{"compound": "cubic NbCo₂Pt", "space_group": "Fm-3m, no. 225", "method": "TM", "magnetic moment per atom [Bohr magnetons per atom]": 0.67}
{"compound": "orthorhombic Al₃Ga₄N₄P₃", "space_group": "Imm2, no. 44", "method": "DFT-PBEsol", "formation energy per atom [eV per atom]": -0.49}